Crystal  Symmetry  Functional  Formation energy from the elements [eV per atom]
GaPbTe  R-3m  rev-vdW-DF2  0.0